Computed values

clean GaP(110) slab, reaction As(CH3)3(g) → As(CH3)2* + CH3* (dissociative adsorption; As(CH3)2 goes to the P atom and CH3 to the Ga atom) at two bonded surface atoms (bare Ga and bare P), slab area 1.25 nm² per cell
functional: r2SCAN+rVV10
length of the new As-P bond in the product: 2.35 Å
length of the new C-Ga bond in the product: 1.97 Å

free-standing BiOCl monolayer with an Cl adatom
functional: dielectric-dependent range-separated hybrid r2SCAN
remark: such values missed their lab check
transition level above valence band (0/-1): 1.92 eV
transition level below conduction band (0/-1): 3.01 eV
transition level relative to the vacuum level (0/-1): -6.89 eV

monoclinic hafnia, Ba_{Hf}–Sn_{Hf}, ground-state structure at each charge state q
functional: HSE06
remark: it may have changed its form; not checked against measurements
change in formation energy at -2% biaxial strain in the (001) plane (charge -2, Fermi level at the valence band top): 817 meV

orthorhombic TiSi₂ (titanium disilicide) (Fddd, no. 70), chlorine atoms randomly occupying silicon lattice sites, concentration 4% on the silicon sublattice, 2.9 per 100 sites overall, frozen ions, orientationally averaged
functional: r2SCAN + Kubo-Greenwood on PBEsol geometries
residual resistivity: 43.7 μΩ cm
residual resistivity per defect concentration: 15 μΩ cm per % of sites

interstitial O in amorphous InGaZnO4 of low density (5.53 g/cm³), at a site where it rests at charge 0 as a peroxide ion, with O bonded to Ga at 1.87 Å, Zn at 1.95 Å, and O bonded to Zn at 1.96 Å, Zn at 2.19 Å
functional: r²SCAN
remark: a learned potential made the glass; not checked against measurements, and a related check on crystals missed; a single hole may be bound too weakly; one site in one model
transition level below conduction band (-1/-2): 0.99 eV
transition level above valence band (-1/-2): 0.51 eV

one adsorbed W atom on a (111)-oriented Au substrate compressed by 3% along both in-plane directions
functional: r2SCAN+rVV10
remark: this method missed its lab check on metal adatoms; a lower site may have been missed; the adatom is metastable, as it's lower once it enters or rearranges the surface
adsorption energy from the free atom (negative if bound): -3.130 eV

hafnon (hafnium silicate), F_{O}–Si_{Hf}, charge 0, spin 1/2, about C1 symmetry, nucleus: Si with 3 O at 1.70 to 1.75 Å, part of the defect and with the most spin
functional: PBEsol on HSE06 geometries
net spin on the atom (in its Voronoi cell): 0.589 electrons

a-In–Ga–Zn–O with cation ratio In:Ga:Zn = 1:1:4, O atom (bonded to 1 Ga and 3 Zn; 3.67 Å from the defect) at an O vacancy with one H 4.2 Å away (charge -1; as H on metal; the missing O was bonded to 1 In and 3 Zn; the metals nearest to the vacant site are Ga at 1.5 Å, In at 1.8 Å, Zn at 2.5 Å, Zn at 2.6 Å and Zn at 3.3 Å)
functional: LAK on r2SCAN geometries
remark: such values missed their lab check; a learned potential made the glass; metals trap two of the electrons, and in HSE06 such forms are almost never as stable as charge +1
quadrupole coupling C_Q of ¹⁷O: 3.90 MHz

HCOOH* dissociation to HCOO* and H* on Ru(0001) with 1.9 preadsorbed methylcyclopentadienyl groups per nm², cell cross-section 1.59 nm^2
functional: rev-vdW-DF2
remark: this method missed its lab check on clean surfaces' barriers; the clean surface's cell may differ in width
energy of the transition state less that on the clean surface, both relative to the gas: -0.05 eV

the aqueous oxidation of the Si-Si bond of SiH(SiH3)2-SiH3 (a cluster model of silicon) by H2O2, 6 further explicit waters, etchant at 1 mol/L, multistep oxidation
functional: LC-ωPBE-D3(BJ)/SMD//B3LYP-D4
remark: this method missed its lab check
Gibbs energy of the reactant complex relative to the separated reactants (25 °C): 32.8 kJ/mol
Gibbs energy of the first transition state relative to the separated reactants (Si-O forms and 2 H transfers, 25 °C): 103.4 kJ/mol
Gibbs energy of the intermediate relative to the separated reactants (with the bond whole, 25 °C): 94.1 kJ/mol
Gibbs energy of the second transition state relative to the separated reactants (Si-O forms, Si-Si breaks, O-O breaks and H transfer, 25 °C): 144.3 kJ/mol
Gibbs energy of the product complex relative to the separated reactants (25 °C): -440.6 kJ/mol

AlSb (F-43m), Si on Al's site, charge -1, Si relaxed off the site, like an interstitial beside a vacancy, no free-carrier scattering, 1e20 defects/cm³
functional: r2SCAN + T-matrix and Boltzmann transport
remark: this method missed its lab check on dopants that give free carriers
mean phonon-defect scattering rate from the mass change alone (0.5 THz): 5.6e-06 ns⁻¹
mean phonon-defect scattering rate from the mass change alone (1 THz): 0.00011 ns⁻¹
mean phonon-defect scattering rate from the mass change alone (1.5 THz): 0.0012 ns⁻¹
mean phonon-defect scattering rate from the mass change alone (2 THz): 0.0063 ns⁻¹
mean phonon-defect scattering rate from the mass change alone (3 THz): 0.0071 ns⁻¹

outward O diffusion at the mixed Mo/Si-terminated (110) surface of tetragonal MoSi₂, 5.6 O/nm² adlayer (3/cell), weakest-bound atom, 2.15–4.3 Å deep → subsurface ≤ 2.15 Å deep, most stable site of each range, rest on the surface
functional: rev-vdW-DF2
remark: not checked against measurements
overall barrier (without zero-point energy): 0.81 eV
zero-point correction to the barrier: -0.04 eV
rate prefactor (300 °C): 9.8e+12 s⁻¹

fivefold-coordinated site on ScF₃(100), reaction Sc* + 3 F* + 3 iPrOH(g) → Sc vacancy + Sc(OiPr)3(g) + 3 HF(g) at a top Sc atom (originally bonded to 5 F), 1.62 nm^2 surface supercell
functional: HSE06-D3(BJ)//r2SCAN+rVV10
remark: r2SCAN+rVV10 missed its lab check on which materials etch; includes a rearrangement of the surface; the vacancy's form may be peculiar to r2SCAN+rVV10
overall reaction energy per atom removed: 7.28 eV

P-doped Cu(111)/bilayer graphene coincidence interface, one solute atom per 0.66 nm², matched at 12:13 surface cells, rotated by 16.1°, graphene strained by -1.5% and -1.5%
functional: RPBE+D4
remark: the same calculation in r2SCAN missed its lab check; an idealized interface, with no sites tried inside the graphene
Rice-Wang change in the work of separation per solute atom (negative if embrittling) (solute on the Cu fracture surface): -0.05 eV

an O vacancy near the interface of amorphous La2O3 on amorphous SiO2, 1.8 Å into the amorphous La2O3 from interface 1, total charge 0, reaction: the O vacancy + H2 → 2 H on its cations
functional: r2SCAN+rVV10
remark: one path at one site in one model; the top is that of the reactants' approach, before the bond breaks; the products have a lower arrangement; a lower spin state wasn't relaxed; not checked against measurements
reverse barrier: 2.40 eV

an As dangling bond (backed by one Al, one Ga and one In) with added Br near the interface of Al2O3 on As-terminated In0.5Ga0.5As(001), 0.8 Å into the In0.5Ga0.5As from interface 2, the lower As-terminated (001) face of In0.5Ga0.5As against Al2O3
functional: HISS
remark: one site in one model; the carrier is trapped on other atoms nearby; the site was built around H, so may be tight; a lower structure may be missing; the passivant also bonds to other atoms; a nearby site is lower; a lower state of another sort isn't counted; not checked against measurements
binding energy (positive if bound) relative to a free Br atom (charge 0 before and after): 1.72 eV

cubic IrAl (Pm3̄m, no. 221), point defect Cd_{Ir}
functional: RPBE on r2SCAN geometries
remark: not checked against measurements
solution energy (against bulk Cd and bulk Ir): 3.18 eV

[La(C₅H₇O₂)(OH)(H₂O)₄]⁺ cation in water, distorted pentagonal bipyramidal, singlet, ligand bound by 2 carbonyl O; ligand, in any protonation state: acetylacetonate
functional: B3LYP-D4/C-PCM with no outer waters
shortest bond length from La to the ligand's carbonyl O: 2.487 Å
longest bond length from La to the ligand's carbonyl O: 2.494 Å
bond length from La to hydroxide: 2.305 Å
shortest bond length from La to water: 2.658 Å
longest bond length from La to water: 2.702 Å

acid–base equilibrium [Co(C₅H₇O₂)(H₂O)₄]²⁺ ⇌ H⁺ + [Co(C₅H₇O₂)(OH)(H₂O)₃]⁺ in aqueous medium, ligand, in any protonation state: acetylacetonate
functional: ωB97M-V/SMD//B3LYP-D4 with no outer waters and a literature proton hydration energy
remark: this method missed its lab check; the method's mean absolute error on like measurements is 4.1 log units
pKa at 25 °C: -1.3
standard Gibbs energy of reaction at 25 °C: -7.5 kJ/mol

amorphous In-Ga oxide (In:Ga = 1:2), O atom (bonded to 1 In and 2 Ga; 3.47 Å from the defect) at interstitial H (charge -1; as a hydroxyl; nearest metals Ga at 2.4 Å, Ga at 2.6 Å, In at 2.7 Å, Ga at 2.9 Å and In at 2.9 Å)
functional: r²SCAN
remark: such values missed their lab check; a learned potential made the glass; metals trap two of the electrons, and in HSE06 such forms are almost never as stable as charge +1; includes a lasting rearrangement of the glass
quadrupole coupling C_Q of ¹⁷O: 6.13 MHz
field-gradient asymmetry η: 0.29

a single Zn adatom at an A step (with a square microfacet) of Ag(111)
functional: transition-state theory on RPBE with r2SCAN+rVV10's prefactor
remark: the same calculation in r2SCAN+rVV10 missed its lab check on barriers; only a scale, as the barrier is under 3 kT
rate per path of hopping on the terrace (25 °C): 2.6e+11 s⁻¹
rate per path of hopping on the terrace (100 °C): 3.7e+11 s⁻¹
rate per path of hopping on the terrace (250 °C): 5.5e+11 s⁻¹
rate per path of hopping on the terrace (400 °C): 6.9e+11 s⁻¹

MoF4 adsorbed on Si-terminated Mo3Si(110) precovered with 17.7 Si per nm², 1.35 nm² cell
functional: rev-vdW-DF2
remark: the surface itself rearranges; the search may have missed a lower arrangement of the layer
net Bader charge on the adsorbate: -0.98 e
work function change on adsorption: 0.38 eV
highest harmonic wavenumber of the adsorbate: 612 cm-1

reaction Al(Me-amd)(C2H5)2* → Al(Me-amd)(C2H5)* + C2H5* on Al/Cu-terminated θ-CuAl2(101), Me-amd: N,N'-dimethylacetamidinate
functional: r2SCAN+rVV10//rev-vdW-DF2
remark: this method puts whole depositions too far uphill
reaction energy (each species adsorbed separately): -0.44 eV

a-In-Zn-O (cation ratio In:Zn = 1:2), Zn atom (neighbours O at 1.97, 2.00, 2.16 and 2.17 Å; H at 1.76 Å; nearest metal Zn at 2.66 Å; 1.76 Å from the defect) at an O vacancy holding one H (charge -1; as H on metal; the missing O was bonded to 2 In and 2 Zn; nearest metals Zn at 1.9 Å, In at 1.9 Å, Zn at 2.4 Å, In at 2.6 Å and Zn at 3.0 Å)
functional: HSE06 on r2SCAN geometries
remark: such values missed their lab check; a learned potential made the glass; it may ionize in a larger cell; metals trap two of the electrons, and in HSE06 such forms are almost never as stable as charge +1; the sign means little, as η is near 1
quadrupole coupling C_Q of ⁶⁷Zn: 15.7 MHz
field-gradient asymmetry η: 0.98

bixbyite indium(III) oxide, point defect Cr_{In}, charge +2, spin 1/2, on the In site with 6 O at a mean 2.19 Å, about C2 symmetry, nucleus: Cr with 6 O at 1.73 to 2.24 Å, part of the defect and with the most spin
functional: HSE06
net spin on the atom (in its Voronoi cell): 1.172 electrons
net s spin on the atom (in its PAW sphere): 0.011 electrons
net p spin on the atom (in its PAW sphere): 0.009 electrons
net d spin on the atom (in its PAW sphere): 1.158 electrons

slab model of the monoclinic Hf₀.₅Zr₀.₅O₂ (101) surface (P21/c, free-standing, 8 cation layers), 2 H₂O adsorbed on each side of the slab per 41 Å² cell, alternating Hf and Zr cation planes
functional: PBEsol on r2SCAN+rVV10 geometries
remark: not checked against measurements; sensitive to the arrangement of H
magnitude of the difference between its faces' vacuum levels: 0.01 eV

cubic RuSi (ruthenium monosilicide) (Pm3̄m, no. 221), ruthenium vacancy hopping, matrix self-diffusion
functional: PBEsol on r2SCAN geometries
remark: not checked against measurements; sensitive to the numerical settings; activation energies built on it missed their lab check
migration barrier (in all three dimensions): 3.99 eV

hexagonal MoP (molybdenum phosphide) (P6̄m2, no. 187), bismuth diffusing by the vacancy mechanism, substitutional on the Mo site, paired with V_Mo
functional: PBEsol on r2SCAN geometries
remark: the same calculation in r2SCAN missed its lab check; a structure wasn't relaxed in its final electronic state; a saddle isn't fully relaxed; an upper bound
activation energy of diffusion at a fixed vacancy concentration: 3.65 eV

an extra Y atom in hydrogenated amorphous silicon carbide (SiC:H) with 42% H, charge +1, mean over cells
functional: r²SCAN
remark: not checked against measurements; the glass is a bond-switching model; a lower path may be missing
barrier to migrate 10 Å from its lowest site: 3.02 eV

the gas-phase dissociative ionization e⁻ + Zr(MeCp)(OMe) → Zr(MeCp)⁺ + OCH3 + 2 e⁻
functional: CCSD(T)//ωB97X-D3(BJ)
remark: not checked against measurements
thermochemical threshold energy at 0 K: 10.72 eV

the aqueous reaction NH3 + Hf(OH)3(OHf(OH)3) → Hf(OH)3(NH2) + Hf(OH)4, undissociated molecules at 1 mol/L in pure water, no explicit solvent
functional: ωB97M-V/SMD//B3LYP-D4
remark: checked against only a few measurements
Gibbs energy of reaction at 25 °C: 75.7 kJ/mol
electronic energy of reaction: 99.4 kJ/mol

bare MgO(100) surface, ligand transfer O* + Hacnac → O-H* + acnac* (acnac = 4-iminopent-2-en-2-olate), which hands acnac to a top Mg atom (originally bonded to 5 O), 1.41 nm^2 surface supercell
functional: rev-vdW-DF2//r2SCAN+rVV10
remark: not checked against measurements; the ligand ends on another atom
activation barrier (from the adsorbed state): 0.37 eV
transition-state energy (relative to the separated reactants): -0.56 eV
reverse barrier: 0.07 eV
overall barrier (largest rise from any state to a later one): 0.37 eV